DFT results

r2SCAN predicts that beta′-MoO3 (space group P21/c) has a mass density of 4.46 g cm⁻³, an E_hull (compound itself excluded from the hull) of -33 meV atom⁻¹ and a cohesive energy per atom of 5.61 eV atom⁻¹. Experiment gives MoO3 (Pnma) a density of 4.69 g/cm³ (298 K). Experiment gives MoO3 (rhombic, Pnma) a cohesive energy of 5.5367 eV per atom (0 K). r2SCAN predicts that Ca4AuTe3 (space group Pm-3m) has a mass density of 4.89 g cm⁻³, an E_hull (compound itself excluded from the hull) of 146 meV atom⁻¹, a cohesive energy per atom of 3.83 eV atom⁻¹ and a N(EF) of 0.45 per eV per atom. r2SCAN gives Ag2HgGeS4 (space group I-42m) a mass density of 5.53 g cm⁻³, an E_hull (compound itself excluded from the hull) of 11 meV atom⁻¹ and a cohesive energy per atom of 3.03 eV atom⁻¹. Measurements on Ag2HgGeS4 (orthorhombic) find a density of 5.629 g/cm³ (calculated from X-ray cell). r2SCAN predicts that ZrCr2 (space group I41/amd) has a mass density of 6.45 g cm⁻³, an E_hull (compound itself excluded from the hull) of 120 meV atom⁻¹, a cohesive energy per atom of 4.09 eV atom⁻¹ and a N(EF) of 0.76 per eV per atom. When ZrCr2 (phase not stated) is measured, the density is 6.8 g/cm³. LDA predicts that CaDy3Ni6P6O2 (space group P4mm) has a mass density of 7.47 g cm⁻³, an E_hull (compound itself excluded from the hull) of 28 meV atom⁻¹ and a N(EF) of 0.42 per eV per atom. r2SCAN gives Sc2Hf4C7 (space group I4/mmm) a mass density of 9.38 g cm⁻³, an E_hull (compound itself excluded from the hull) of 16 meV atom⁻¹, a cohesive energy per atom of 7.53 eV atom⁻¹ and a N(EF) of 0.21 per eV per atom. r2SCAN+rVV10 gives KB15N15(N3) (space group Pm) a mass density of 2.19 g cm⁻³, an E_hull (compound itself excluded from the hull) of 21 meV atom⁻¹ and a cohesive energy per atom of 6.60 eV atom⁻¹. r2SCAN predicts that NaLaMn2As2O (space group P4/nmm) has a mass density of 5.27 g cm⁻³, an E_hull (compound itself excluded from the hull) of 0 meV atom⁻¹ and a cohesive energy per atom of 4.41 eV atom⁻¹. r2SCAN predicts that NaCuMn4Te6 (space group Cm) has a mass density of 4.72 g cm⁻³, an E_hull (compound itself excluded from the hull) of 99 meV atom⁻¹, a cohesive energy per atom of 3.10 eV atom⁻¹ and a N(EF) of 0.40 per eV per atom. r2SCAN predicts that Bi3SbS6 (space group C2/m) has a mass density of 5.42 g cm⁻³, an E_hull (compound itself excluded from the hull) of 32 meV atom⁻¹ and a cohesive energy per atom of 3.08 eV atom⁻¹. r2SCAN predicts that V5Si3B (space group P63/mcm) has a mass density of 5.43 g cm⁻³, an E_hull (compound itself excluded from the hull) of 1 meV atom⁻¹, a cohesive energy per atom of 5.52 eV atom⁻¹ and a N(EF) of 0.56 per eV per atom. r2SCAN+U gives BaCu2O4 (space group P4/mnc) a mass density of 4.95 g cm⁻³ and an E_hull (compound itself excluded from the hull) of 56 meV atom⁻¹.